DFT results

| formula | space group | case | functional | remark | result |
|---|---|---|---|---|---|
| 4H-silicon carbide | - | sulfur-nitrogen pair (S$_\text{C}$–N$_\text{i}$), 4H polytype, charge -1, on the C site with 4 Si at 1.88 to 1.90 Å, atom: N with 4 Si at 1.76 to 1.82 Å, part of the defect | r²SCAN | - | N Bader charge q (ground state) -2.33 e |
| o-ZrO$_2$ (Pca2_1) anion-doped with S on 1.56% of the anion sublattice | - | Zr$_{32}$O$_{63}$S cell relaxed to zero stress, spatially uniform P reversal passing through the tetragonal configuration | r2SCAN+rVV10 | not checked against measurements; probably an upper bound | switching barrier E$_b$ 50.6 meV per formula unit |
| amorphous Ga-Zn oxide (Ga:Zn = 5:1) | - | O atom (bonded to 3 Ga at 1.84 to 2.00 Å), defect-free, quenched sample 5 | r²SCAN | such values missed their lab check; a learned potential made the glass | oxygen-17 quadrupolar coupling C_Q 5.53 MHz; quadrupolar asymmetry parameter η$_Q$ 0.76 |
| zinc-blende cadmium telluride | - | lead incorporated on the cadmium sublattice (Pb$_\text{Cd}$), total magnetic moment 1 μB for q = +1 and 0 μB for q = 0 | HISS | such values missed their lab check | Franck–Condon shift d$_{FC}$ in charge state +1, from the geometry of charge state 0 0.22 eV; Huang–Rhys factor S for relaxation in charge state +1 from the geometry of charge state 0 17; effective phonon energy at charge +1, +1/0 configuration coordinate 12 meV; Franck–Condon shift d$_{FC}$ in charge state 0, from the geometry of charge state +1 0.25 eV; Huang–Rhys factor S for relaxation in charge state 0 from the geometry of charge state +1 18; effective phonon energy at charge 0, +1/0 configuration coordinate 13 meV |
| AlN (10-10) surface, NH$_2$:Al = 1:1 and H:N = 1:1 in the top layer, NH$_2$ on Al and H on N | - | reaction N-H* + N-Ga(NH2)2* → (N)2Ga(NH2)* + NH3 (condensation; following N-H* + GaMe3 → N-GaMe2* + CH4 and then N-GaMe2* + NH3 → N-GaMe(NH2)* + CH4 and then N-GaMe(NH2)* + NH3 → N-Ga(NH2)2* + CH4; the grafted Ga is bonded to one N and one NH2 of the surface), in-plane supercell area 0.93 nm² | transition-state theory on ωB97M-V//r2SCAN+rVV10 | not checked against measurements; the products lie above the transition state | log10 k (k in s⁻¹) at 100 °C 0.4; log10 k (k in s⁻¹) at 200 °C 3.0; log10 k (k in s⁻¹) at 300 °C 4.6; log10 k (k in s⁻¹) at 400 °C 5.8 |
| aqueous reaction HF + H7FO12Si8 (SMILES F[Si]12O[SiH]3O[SiH]4O[SiH]5O[SiH](O3)O[SiH](O[SiH](O5)O[SiH](O4)O1)O2) → H8F2O12Si8 (SMILES O[SiH]1O[SiH]2O[SiH]3O[SiH](O1)O[SiH]1O[SiH](O3)O[SiH](O2)O[Si](F)(F)O1) | - | undissociated solutes at 1 mol L⁻¹ in pure water, no explicit solvent molecules | r2SCAN-D4/SMD//B3LYP-D4 | checked against only a few measurements; the continuum hydrates HF too weakly | Δ$_r$G(25 °C) -5.8 kJ mol⁻¹ |
| Co (cobalt) | Fm-3m | Ar$_\text{i}$ migration, FM | r2SCAN + harmonic transition-state theory on rescaled RPBE geometries and vibrations | not checked against measurements; the small cell strains the interstitial, raising its energy; the small cell strains the saddle, raising its energy; this functional tends to overestimate metals' moments; most of the impurity would be trapped at vacancies, so a measured diffusivity would be lower | log₁₀ D (D in m²/s) at 100 °C -15.3; log₁₀ D (D in m²/s) at 400 °C -11.2; log₁₀ D (D in m²/s) at 800 °C -9.3; activation energy for diffusion from the Arrhenius slope at 400 °C 0.68 eV; log₁₀[D₀/(m² s⁻¹)] at 400 °C -6.1 |
| bond cleavage in CH$_3$CH(CH$_3$)OH* yielding CH$_3$CH(CH$_3$)O* and H* on the (110) facet of Mo after preadsorption of 2.3 C5H4Et per nm² | - | slab cell with a surface area of 1.75 nm² | r2SCAN+rVV10//rev-vdW-DF2 | the same calculation in rev-vdW-DF2 missed its lab check on clean surfaces' barriers; any barrier to entering the layer is left out | E$_{TS}$ relative to the gas-phase reactant -0.47 eV |
| the reaction Ni(CH2CHCH2)2* + H* → Ni(CH2CHCH2)* + CH3CHCH2* on Ni-terminated δ-Ni2Si(100) (axes b < a < c) | - | - | harmonic transition-state theory on optB88-vdW//rev-vdW-DF2 | the same calculation in rev-vdW-DF2 missed its lab check on barriers; the barrier may be far too high, as the path may not begin at the reactant's lowest pose | lg(k$_f$/s⁻¹) at 200 °C, site-normalised, unit coverages 4.5; lg(k$_f$/s⁻¹) at 300 °C, site-normalised, unit coverages 6.0; lg(k$_f$/s⁻¹) at 400 °C, site-normalised, unit coverages 7.0 |
| amorphous indium gallium oxide with an atomic In:Ga ratio of 1:5 | - | In atom (bonded to 6 O; 3.79 Å from the defect) at an O vacancy holding two H (charge 0; as two H on metals; the missing O was bonded to 1 In and 2 Ga; nearest metals Ga at 1.6 Å, Ga at 2.1 Å, In at 2.4 Å, Ga at 3.2 Å and Ga at 3.6 Å) | HSE06 on r2SCAN geometries | such values missed their lab check, which had only other elements; a learned potential made the glass | quadrupole coupling constant C_Q of ¹¹⁵In -220 MHz |
| bare Cu(100) surface | - | O atom (bonded to H, and to 4 Cu of the surface) of intact adsorbed OH, surface coverage 0.99 nm⁻² | PBEsol ΔSCF on r2SCAN+rVV10 geometries | not checked against measurements | E$_B$(O 1s) + Φ(adsorbate-free surface) − E$_B$(O 1s of O bonded to 2 H in gas-phase H$_2$O) -3.71 eV |
| reaction WO2Cl2(g) + 1/2 CH3CH2OH(g) → W(s) + CO2(g) + 2 HCl(g) + 1/2 H2O(g) | - | - | optB88-vdW//rev-vdW-DF2 | this method missed its lab check, putting depositions too far uphill | reaction energy from total electronic energies 2.20 eV; reaction free energy ΔG(T = 200 °C, p$_i$ = 1 bar for each gas) 0.84 eV; reaction free energy ΔG(T = 300 °C, p$_i$ = 1 bar for each gas) 0.60 eV; reaction free energy ΔG(T = 400 °C, p$_i$ = 1 bar for each gas) 0.35 eV |